Calculated properties

Formula  Space group  Case  Theory  Remark  Result
Cs2O (cesium monoxide)  R-3m  -  DFT-PBE  doubtful  low-frequency dielectric constant 12
Sn4Si4C5Ge3  P3m1  +2.4% isotropic strain within the (0001) plane  DFT (LDA)  -  N(E) within ~0.4 eV of E_F 0.166 states/eV per atom
MgHgZnO3  P3m1  -  DFT-PBEsol  -  calculated density 8.483 g/cm3; mean nearest-neighbour distance 2.171 angstrom; unit-cell edge length a 3.103 angstrom; c 7.938 angstrom; mean distance d_avg of the 6 nearest atoms from the O site 2.235 angstrom
TlInNP  R3m  -  PET-MAD-S 1.6 (machine-learned potential)  -  cell volume per atom 21 Å^3/atom